Calculated properties

Zn3PrBi2 [P-3m1], +1.2% biaxial strain in the (0001) plane
functional: DFT-HSE06
magnetic moment: 0.35 μ_B/atom

NiAs-type magnesium telluride [No. 194]
functional: DFT-PBEsol
effective mass of electrons: 0.28 mₑ